First-principles data

compound & case & theory & remark & log10 of the rate of crossing the barrier in s⁻¹ (from the gas at 1 Torr, per free site, 400 °C) & log10 of the rate constant of crossing the barrier in s⁻¹ (from the adsorbed state, 100 °C) & log10 of the rate constant of crossing the barrier in s⁻¹ (from the adsorbed state, 200 °C) & log10 of the rate constant of crossing the barrier in s⁻¹ (from the adsorbed state, 300 °C) & log10 of the rate constant of crossing the barrier in s⁻¹ (from the adsorbed state, 400 °C) \\
\hline
α-cristobalite SiO2(101) with 4.9 single silanols per nm² & reaction O-H* + GaCl3 → O-GaCl2* + HCl (first ligand exchange), 1.63 nm² cell & transition-state theory on HSE06-D3(BJ)//r²SCAN+rVV10 & r2SCAN+rVV10 missed its lab check on barriers & 4.2 & 2.3 & 4.4 & 5.8 & 6.8 \\